Q: What does r2SCAN meta-GGA give for Zn$_{4}$Si$_{2}$O$_{9}$H$_{2}$ (space group Cm, monoclinic)?
A: The m*$_{DOS}$ (electrons) is 0.45 m_0, the effective density of states for electrons at T = 300 K is 7.5e+18 cm⁻³, the energy distance from the lowest conduction band to the next is 3.44 eV, the hole effective mass m$_{p}$* is 5.2 m_0, the m$_{dh}$* is 12 m_0 and the valence band effective density of states N$_{v}$ at 300 K is 1e+21 cm⁻³.

Q: What does r2SCAN meta-GGA give for InNaAs$_{2}$O$_{7}$ (space group C2/c, monoclinic)?
A: The m*$_{DOS}$ (electrons) is 0.40 m_0, the effective density of states for electrons at T = 300 K is 6.3e+18 cm⁻³, the energy distance from the lowest conduction band to the next is 0.93 eV, the hole effective mass m$_{p}$* is 13 m_0, the m$_{dh}$* is 13 m_0 and the valence band effective density of states N$_{v}$ at 300 K is 1.2e+21 cm⁻³.

Q: What does r²SCAN+U give for CrAcAsO$_{6}$ (space group C2, monoclinic)?
A: The m*$_{DOS}$ (electrons) is 15 m_0, the effective density of states for electrons at T = 300 K is 1.4e+21 cm⁻³, the spacing of the two lowest conduction bands in the spin channel of the CBM is 0.00 eV, the hole effective mass m$_{p}$* is 5.3 m_0, the m$_{dh}$* is 4.5 m_0 and the valence band effective density of states N$_{v}$ at 300 K is 2.4e+20 cm⁻³.

Task: estimate the r²SCAN+rVV10 result for Cs3Sn2Br5Cl2 (space group I4/mmm).
Answer: m*$_{DOS}$ (electrons) 0.83 m_0, effective density of states for electrons at T = 300 K 1.9e+19 cm⁻³, energy distance from the lowest conduction band to the next 0.00 eV, hole effective mass m$_{p}$* 0.14 m_0, m$_{dh}$* 0.42 m_0 and valence band effective density of states N$_{v}$ at 300 K 6.9e+18 cm⁻³

Task: estimate the r2SCAN meta-GGA result for Yb2SiS4 (space group P21/m).
Answer: m*$_{DOS}$ (electrons) 0.51 m_0, effective density of states for electrons at T = 300 K 9.1e+18 cm⁻³, energy distance from the lowest conduction band to the next 0.51 eV, m$_{dh}$* 43 m_0, valence band effective density of states N$_{v}$ at 300 K 7e+21 cm⁻³ and energy separation between the two highest valence bands 0.00 eV

Task: estimate the r2SCAN meta-GGA result for Rh$_{2}$NiK$_{2}$Se$_{6}$ (space group C2/m, monoclinic).
Answer: m*$_{DOS}$ (electrons) 1.8 m_0, effective density of states for electrons at T = 300 K 6e+19 cm⁻³, energy distance from the lowest conduction band to the next 0.18 eV, hole effective mass m$_{p}$* 3.9 m_0, m$_{dh}$* 8.8 m_0 and valence band effective density of states N$_{v}$ at 300 K 6.5e+20 cm⁻³

Task: estimate the r²SCAN+rVV10 result for BiCsSe$_{2}$ (space group R3m, rhombohedral).
Answer: m*$_{DOS}$ (electrons) 0.26 m_0, effective density of states for electrons at T = 300 K 3.4e+18 cm⁻³, energy distance from the lowest conduction band to the next 1.39 eV, hole effective mass m$_{p}$* 1.6 m_0, m$_{dh}$* 7.5 m_0 and valence band effective density of states N$_{v}$ at 300 K 5.1e+20 cm⁻³

Task: estimate the r²SCAN+U result for MnZnLi$_{4}$O$_{6}$ (space group C2, monoclinic).
Answer: m*$_{DOS}$ (electrons) 8.9 m_0, effective density of states for electrons at T = 300 K 6.7e+20 cm⁻³, spacing of the two lowest conduction bands in the spin channel of the CBM 0.01 eV, hole effective mass m$_{p}$* 2.1 m_0, m$_{dh}$* 4.7 m_0 and valence band effective density of states N$_{v}$ at 300 K 2.5e+20 cm⁻³

Q: What does r²SCAN+rVV10 give for Cd$_{2}$BaAs$_{2}$S$_{6}$ (space group Cmce, orthorhombic)?
A: The m*$_{DOS}$ (electrons) is 0.42 m_0, the effective density of states for electrons at T = 300 K is 6.7e+18 cm⁻³, the energy distance from the lowest conduction band to the next is 0.16 eV, the hole effective mass m$_{p}$* is 1.3 m_0, the m$_{dh}$* is 2.0 m_0 and the valence band effective density of states N$_{v}$ at 300 K is 7e+19 cm⁻³.

Q: What does r²SCAN+U give for Cr$_{2}$Sc$_{2}$O$_{7}$ (space group C2/m, monoclinic)?
A: The m*$_{DOS}$ (electrons) is 8.2 m_0, the effective density of states for electrons at T = 300 K is 5.9e+20 cm⁻³, the spacing of the two lowest conduction bands in the spin channel of the CBM is 0.02 eV, the hole effective mass m$_{p}$* is 10 m_0, the m$_{dh}$* is 14 m_0 and the valence band effective density of states N$_{v}$ at 300 K is 1.3e+21 cm⁻³.

Q: What does r2SCAN meta-GGA give for Al$_{2}$MgO$_{4}$ (space group R3m, rhombohedral)?
A: The m*$_{DOS}$ (electrons) is 0.48 m_0, the effective density of states for electrons at T = 300 K is 8.4e+18 cm⁻³, the energy distance from the lowest conduction band to the next is 0.53 eV, the hole effective mass m$_{p}$* is 6.9 m_0, the m$_{dh}$* is 12 m_0 and the valence band effective density of states N$_{v}$ at 300 K is 1e+21 cm⁻³.

Q: What does r²SCAN+rVV10 give for ErHoCBr$_{2}$ (space group P3m1, trigonal)?
A: The m*$_{DOS}$ (electrons) is 1.5 m_0, the effective density of states for electrons at T = 300 K is 4.8e+19 cm⁻³, the energy distance from the lowest conduction band to the next is 3.45 eV, the hole effective mass m$_{p}$* is 1.8 m_0, the m$_{dh}$* is 4.6 m_0 and the valence band effective density of states N$_{v}$ at 300 K is 2.4e+20 cm⁻³.

Task: estimate the r²SCAN+U result for BaCo$_{2}$P$_{2}$O$_{8}$ (space group P2$_{1}$/c, monoclinic).
Answer: m*$_{DOS}$ (electrons) 22 m_0, effective density of states for electrons at T = 300 K 2.6e+21 cm⁻³, spacing of the two lowest conduction bands in the spin channel of the CBM 0.00 eV, hole effective mass m$_{p}$* 9.2 m_0, m$_{dh}$* 8.4 m_0 and valence band effective density of states N$_{v}$ at 300 K 6.1e+20 cm⁻³

Q: What does r²SCAN+rVV10 give for ThSrRb$_{2}$Se$_{4}$ (space group P2/m, monoclinic)?
A: The m*$_{DOS}$ (electrons) is 0.96 m_0, the effective density of states for electrons at T = 300 K is 2.4e+19 cm⁻³, the energy distance from the lowest conduction band to the next is 0.81 eV, the hole effective mass m$_{p}$* is 1.1 m_0, the m$_{dh}$* is 1.8 m_0 and the valence band effective density of states N$_{v}$ at 300 K is 5.9e+19 cm⁻³.

Q: What does r²SCAN+rVV10 give for InAg$_{2}$AsSe$_{4}$ (space group P1, triclinic)?
A: The m*$_{DOS}$ (electrons) is 0.61 m_0, the effective density of states for electrons at T = 300 K is 1.2e+19 cm⁻³, the energy distance from the lowest conduction band to the next is 1.37 eV, the hole effective mass m$_{p}$* is 0.52 m_0, the m$_{dh}$* is 0.67 m_0 and the valence band effective density of states N$_{v}$ at 300 K is 1.4e+19 cm⁻³.

Q: What does r²SCAN+U give for V$_{2}$Co$_{2}$PbO$_{8}$ (space group I4$_{1}$cd, tetragonal)?
A: The m*$_{DOS}$ (electrons) is 7.6 m_0, the effective density of states for electrons at T = 300 K is 5.2e+20 cm⁻³, the spacing of the two lowest conduction bands in the spin channel of the CBM is 0.00 eV, the hole effective mass m$_{p}$* is 9.7 m_0, the m$_{dh}$* is 7.8 m_0 and the valence band effective density of states N$_{v}$ at 300 K is 5.4e+20 cm⁻³.